Computed values

With DD-r2SCANH with spin-orbit coupling, we obtain for BaCuSF [Cmcm] a DD-r²SCANH direct–fundamental gap difference Eg,dir − Eg of 0.00 eV.

With DD-r2SCANH with spin-orbit coupling, we obtain for alpha-Cl₂Hg₃S₂ a DD-r²SCANH direct–fundamental gap difference Eg,dir − Eg of 0.02 eV.

Calculations on monoclinic BiI₃O₃Sr₃ [P2₁/m] with DD-r2SCANH with spin-orbit coupling yield a DD-r²SCANH direct–fundamental gap difference Eg,dir − Eg of 0.15 eV.

Calculations on triclinic B₂₄Cu₈S₁₃ [P1] with DD-r2SCANH with spin-orbit coupling yield a DD-r²SCANH direct–fundamental gap difference Eg,dir − Eg of 0.16 eV.